{"compound": "PdAuSb2", "space_group": "P-3m1", "system": "(10-10) surface, 11.1 Å film", "method": "r²SCAN+SOC", "surface energy [J/m²]": 0.56}
{"compound": "niobium diarsenide", "space_group": "C2/m, monoclinic", "system": "Cr_Nb center, x_Cr = 16.7%", "method": "r²SCAN+SOC", "remark": "doubtful", "total magnetic moment per cell [μB]": 1.08}
{"compound": "intermetallic Zr₅IrGa₂", "space_group": "I4/mmm, tetragonal", "method": "r²SCAN", "density of states N(E) averaged over approximately E_F ± 0.4 eV [states/eV per atom]": 0.803}
{"compound": "InAuSb2", "space_group": "P3m1", "system": "(11-20) surface, 6.4 Å film", "method": "r²SCAN+D4", "E_vac − E_VBM [eV]": 4.79}
{"compound": "Mo4Cr3", "space_group": "I4/mmm", "method": "PBEsol", "average volume per atom [Å³/atom]": 13.6}
{"compound": "LaYNi₂Ge₄ (lanthanum yttrium nickel germanide)", "space_group": "C2, monoclinic", "system": "As_Ge center (site 1 of 4), on 1 of 16 sublattice sites", "method": "r²SCAN", "substitutional energy [eV]": -0.26}
{"compound": "BaVRuO6", "space_group": "P312", "system": "(11-20) surface, 5.1 Å film", "method": "PBEsol", "remark": "not the ground state", "E_vac − E_VBM [eV]": 5.58}
{"compound": "Ce₃FeAlS₇ (cerium iron aluminum sulfide)", "space_group": "P6₃, hexagonal", "system": "V_S× center (site 1 of 3), cell size N_atoms = 24", "method": "PBEsol+SOC", "density of states N(E) averaged over approximately E_F ± 0.4 eV [states/eV per atom]": 2.034, "total magnetic moment per cell [μB]": 7.493, "max. atomic spin moment m_s [μB]": 2.199, "max. abs. orbital moment on a single atom [μB]": 0.671}
{"compound": "intermetallic Zr₂NiCu(010) slab", "space_group": "P2₁/m, monoclinic", "system": "8.3 Å slab", "method": "r²SCAN", "work function [eV]": 3.85}
{"compound": "intermetallic WRhPt(110) slab", "space_group": "I4mm, tetragonal", "system": "3.9 Å slab", "method": "vdW-DF2", "remark": "doubtful: it includes the strain energy of another functional's geometry", "surface energy [J/m²]": 1.84}
{"compound": "intermetallic Pd₉CuBi₂", "space_group": "P4/mmm, tetragonal", "system": "Co_Pd center (site 4 of 4), on 1 of 18 sublattice sites", "method": "HSE06", "density of states N(E) averaged over approximately E_F ± 0.4 eV [states/eV per atom]": 0.289, "spin polarization around the Fermi energy [%]": -7.90, "total magnetic moment per cell [μB]": 2.983, "max. atomic spin moment m_s [μB]": 2.551}
{"compound": "La5As4Sb", "space_group": "Immm", "method": "PBEsol", "density of states N(E) averaged over approximately E_F ± 0.4 eV [states/eV per atom]": 0.213}